Calculated properties

r2SCAN gives Y$_{2}$Ir$_{7}$ intermetallic [R$\bar{3}$m, rhombohedral] a ρ of 16.14 g cm⁻³, a decomposition energy (negative if stable) of 36 meV per atom, a crystal binding energy relative to isolated atoms of 7.00 eV atom⁻¹ and a DOS at the Fermi level of 0.80 per eV per atom. PBE predicts that stannous oxide [Pbca, orthorhombic] has a calculated direct gap E$_{g}$^dir of 1.35 eV. Experiment gives SnO (P4/nmm) a smallest direct gap of 2.5 eV. HSE06+D3 gives Lu2Po2S [R-3m] an E$_{form}$ of -1.47 eV atom⁻¹. r2SCAN predicts that Cr2GeC MAX phase [P63/mmc] has a magnetic moment of 0.00 μB/atom.